Calculated properties

Within DFT-r2SCAN, a 2D form of antimony trisulfide (Sb2S3) is found to have an ionization energy of 5.30 eV. Cu6MgSi2 (No. 123) was studied in DFT-HSE06, where its density of states within about 0.4 eV of the Fermi level equals 0.226 states/eV per atom. Ti2V5W5 (P3m1) was studied in r²SCAN-L, where its density of states within about 0.4 eV of the Fermi level equals 1.214 states/eV per atom. The (100) surface of LaPd2SbP (P4/nmm) (6.7 Å film) was studied in DFT-HSE06 (remark: doubtful), where its density of states within about 0.2 eV of the Fermi level equals 0.313 states/eV per atom. ordered Sc0.1Ga0.1In0.6Al0.2N (No. 5) was studied in DFT (LDA) (remark: doubtful: it includes the strain energy of another functional's geometry), where its energy of mixing from ScIn3AlN5 and GaIn3AlN5 in the Imm2 structure equals 2.791 meV/atom. Neutral Nb(Te) (site 2 of 3) in NbHfSeTe3 (No. 6) (24-atom supercell, referenced to the pure elements) was studied in r²SCAN+D3(BJ), where its formation energy equals 3.30 eV. Cu3La (No. 194) was studied in DFT-PBEsol, where its density of states within about 0.4 eV of the Fermi level equals 0.594 states/eV per atom and its highest zone-centre vibration of the computed cell equals 215.9 cm⁻¹. P substituting for N in LaNiN (P42/mmc) (1 in 8) was studied in r²SCAN+rVV10, where its density of states within about 0.4 eV of the Fermi level equals 0.479 states/eV per atom. A neutral Br vacancy (next to 3 Fe) in MnFeBr4 (R-3m) (24-atom cell) was studied in DFT-r2SCAN (remark: doubtful: the cell, or its vacuum, may be too small for this result), where its density of states within about 0.4 eV of the Fermi level equals 0.185 states/eV per atom. The (11-20) surface of BaCaAg2Zn2 (P-3m1) (7.0 Å film) was studied in DFT-HSE06, where its computed band gap equals 0.00 eV. Within DFT-HSE06, Ti4ZnGa11 (P4mm) is found to have a density of states within about 0.4 eV of the Fermi level of 0.233 states/eV per atom. Within SevenNet-0 (machine-learned potential), Al2Mn4TiTa (No. 123) is found to have a volume of 13.4 Å³ per atom.